## gaseous AlH(OSiH3), name: hydrido(siloxo)aluminium
binary-encounter-Bethe (BEB) theory on G0W0 levels//ωB97X-D3(BJ) results
remark: not checked against measurements
total EI cross section (10 eV): 0.286 Å²
total EI cross section (12 eV): 0.637 Å²
total EI cross section (15 eV): 1.91 Å²
total EI cross section (20 eV): 4.27 Å²
total EI cross section (30 eV): 7.26 Å²
total EI cross section (50 eV): 9.27 Å²